{"formula": "CuSi35C36", "sg": "P3m1", "xc": "r2SCAN", "incompressibility [GPa]": 224}
{"formula": "RaY2O2", "sg": "I4/mmm", "xc": "r2SCAN+rVV10", "calculated VBM–CBM gap [eV]": 0.00}
{"formula": "LiFeAs", "sg": "P4/nmm", "xc": "r2SCAN", "G-modulus [GPa]": 36, "Young's modulus [GPa]": 87}
{"formula": "Ti8C3N2(221)", "sg": "C2/m", "xc": "r2SCAN", "work function Φ [eV]": 3.72}
{"formula": "sodium aluminum tungstate", "sg": "C2/c", "xc": "r2SCAN+U", "mean atomic volume [A^3/atom]": 14.0}
{"formula": "La3Pd2Tl3", "sg": "P-62m", "xc": "r2SCAN+rVV10", "incompressibility [GPa]": 68}
{"formula": "TiVGeC", "sg": "P-3m1", "xc": "r2SCAN", "incompressibility [GPa]": 183}
{"formula": "Dy2Pd4Ga3", "sg": "Cmce", "xc": "r2SCAN", "remark": "4f moments left out", "magnetization M [Bohr magnetons per atom]": 0.00}
{"formula": "Sr2GaSi", "sg": "Amm2", "xc": "r2SCAN", "G-modulus [GPa]": 31, "Young's modulus [GPa]": 73}
{"formula": "Al5Ge", "sg": "Cmmm", "xc": "r2SCAN", "magnetization M [Bohr magnetons per atom]": 0.00}
{"formula": "HfGe2", "sg": "Cmcm", "case": "(010) surface", "xc": "the study of adsorption in HSE06+D4 (starting from r2SCAN's structures)", "S adsorption energy (HSE06+D4) [eV]": -1.44}
{"formula": "beta-aluminum titanate", "xc": "r2SCAN+rVV10, averaged at 300 K", "⟨m_h*⟩ [m0]": 1.17}
{"formula": "KBi2CuS4", "sg": "Cmc21", "xc": "HSE06", "calculated VBM–CBM gap [eV]": 1.42}
{"formula": "Nb36PtSi23(111)", "sg": "Pmm2", "xc": "r2SCAN", "specific surface energy [J/m²]": 2.44}
{"formula": "johannsenite (CaMnSi2O6)", "xc": "HSE06", "calculated E_g^dir [eV]": 4.85}
{"formula": "Na2TaNiSe4", "sg": "C2/c", "xc": "HSE06", "calculated E_g^dir [eV]": 2.45, "calculated SOC-corrected band gap [eV]": 2.45}